Calculated properties

r2SCAN+rVV10 gives the reaction O-H* + O-Cu(dmap)* → (O)2Cu* + Hdmap (later ligand exchange; following O-H* + Cu(dmap)2 → O-Cu(dmap)* + Hdmap; the grafted Cu is bonded to one O of the surface; dmap = 1-dimethylamino-2-propoxo) on amorphous SiO2 with 4.1 OH per nm² (1.45 nm² cell) (remark: one patch of a glass that a learned potential made) a net charge of the reacting H atom from Bader analysis of the transition state of 0.66 e, a net charge of the reacting Cu atom from Bader analysis of the transition state of 1.14 e and a net charge of the reacting N atom from Bader analysis of the transition state of -1.04 e.
r2SCAN+rVV10 predicts that the reaction CH3* + H* → CH4(g) (recombinative desorption) at two neighbouring top atoms (Ga-CH3 and Ga-H) on otherwise H-covered Al0.5Ga0.5N(0001) (H on three top atoms in four, 1.02 nm² cell) (remark: one random arrangement of the alloy; charges from the smooth valence density) has an atoms-in-molecules (Bader) charge on the reacting hydrogen in the activated complex of 0.08 e and an atoms-in-molecules (Bader) charge on the reacting carbon in the activated complex of -0.46 e.
r2SCAN+rVV10 gives the reaction O-H* + AlMe3 → O-AlMe2* + CH4 (first ligand exchange) on TiN(111) with a complete O layer at the next N layer's sites and H on 1/3 of the O (0.93 nm² supercell) a net charge of the reacting H atom from Bader analysis of the transition state of 0.50 e, a net charge of the reacting Al atom from Bader analysis of the transition state of 2.44 e and a net charge of the reacting C atom from Bader analysis of the transition state of -0.66 e.
r2SCAN+rVV10 gives the reaction O-H* + ZnMe2 → O-ZnMe* + CH4 (first ligand exchange) on hydroxylated rutile SnO<sub>2</sub>(110) (4.7 terminal OH nm⁻², 4.7 bridging OH nm⁻²) (1.29 nm² supercell) (remark: sensitive to the slab's thickness) a net charge of the reacting H atom from Bader analysis of the transition state of 0.50 e, a net charge of the reacting Zn atom from Bader analysis of the transition state of 1.00 e and a net charge of the reacting C atom from Bader analysis of the transition state of -0.45 e.
r2SCAN+rVV10 predicts that the reaction Ta-N-H* + TiCl4 → Ta-N-TiCl3* + HCl (next cycle's ligand exchange; following N-H* + TaCl5 → N-TaCl4* + HCl and then N-TaCl4* + NH3 → N-TaCl3(NH2)* + HCl and then N-TaCl3(NH2)* + NH3 → N-TaCl2(NH2)2* + HCl and then N-TaCl2(NH2)2* + NH3 → N-TaCl(NH2)3* + HCl and then N-TaCl(NH2)3* + NH3 → N-Ta(NH2)4* + HCl; the grafted Ta is bonded to one NH of the surface) on β-Si3N4(0001) with 6.0 NH2 and 6.0 NH per nm² (1.50 nm² cell) (remark: the saddle covers only a later part of the step; charges from the smooth valence density) has an atoms-in-molecules (Bader) charge on the reacting hydrogen in the activated complex of 0.42 e, an atoms-in-molecules (Bader) charge on the reacting titanium in the activated complex of 2.08 e and an atoms-in-molecules (Bader) charge on the reacting chlorine in the activated complex of -0.58 e.